Q: What does rev-vdW-DF2 give for the splitting of surface-bound NO into adsorbed nitrogen and oxygen atoms on Al/Ru-terminated RuAl(110) (remark: this method missed its lab check)?
A: The activation energy from the adsorbed reactant is 0.24 eV.